According to r2SCAN ΔSCF on r2SCAN+rVV10 geometries, an F atom (in F4S, which has no bond to the surface; bonded to S; one of 2 alike) of reacted SF6 (split into F4S (with no bond to the surface) and 2 × F (on Ti)) on TiN(111), with a full layer of O in the places of the next N, and H on one O in three (coverage 1.08 per nm²) (remark: not checked against measurements; an idealized termination; other products may be lower; a charge-transfer final state, so the main line may lie higher) has a core-level F 1s binding-energy shift (relative to F bonded to S in gaseous SF6, after adding the adsorbate-free surface's work function) of -3.90 eV and a final-state (screening) part of the F 1s shift (relative to F bonded to S in gaseous SF6, after adding the adsorbate-free surface's work function) of -3.21 eV.
At the r2SCAN ΔSCF on r2SCAN+rVV10 geometries level, an F atom (in C4F4; bonded to C; F-C 1.35 Å; one of 2 alike) of reacted hexafluorobutadiene (split into C4F4 (on O and Zr) and 2 × F (on Zr)) on pristine monoclinic ZrO$_2$($\bar{1}$11) (adsorption density 0.75 nm⁻²) (remark: not checked against measurements; other products may be lower) shows a core-level F 1s binding-energy shift (relative to F bonded to C in gaseous C4F6, 1.35 Å from its heavy neighbour) of -1.63 eV, an initial-state part of the F 1s shift (relative to F bonded to C in gaseous C4F6, 1.35 Å from its heavy neighbour) of -0.16 eV and a final-state (screening) part of the F 1s shift (relative to F bonded to C in gaseous C4F6, 1.35 Å from its heavy neighbour) of -1.47 eV.